Calculated properties

* trigonal BBiO5Si (P31), Sr_Bi center: the study of a defect (r2SCAN, against HSE06's band edges, with one trapped carrier's self-interaction removed) defect's formation energy in mid-gap, under the growth that favours it -0.11 eV
* cubic Cd3NaO4 (Pm-3m), (3 1 0) surface: DFT-r2SCAN surface energy 0.90 J/m2